Calculated properties

We ran ωB97M-V//r2SCAN+rVV10 on the reaction Be (adatom) + In (top layer) → Be (top layer) + In (adatom) (incorporation of an adatom) on clean (110) surface of InAs (surface supercell of 1.57 nm²) (remark: not checked against measurements) and found that its energy of incorporation, negative when favorable is -1.52 eV.

When the reaction N (adatom) + P (top layer) → N (top layer) + P (adatom) (incorporation of an adatom) on clean InP(110) (1.47 nm² cell) is calculated with RPBE//r2SCAN+rVV10 (remark: not checked against measurements; includes a rearrangement of the surface), the energy of incorporation, negative when favorable is 0.34 eV.

When the reaction Zn (adatom) + Ga (top layer) → Zn (top layer) + Ga (adatom) (incorporation of an adatom) on clean (110) surface of GaAs (surface supercell of 1.35 nm²) is calculated with ωB97M-V//r2SCAN+rVV10 (remark: not checked against measurements), the energy of incorporation, negative when favorable is -0.23 eV.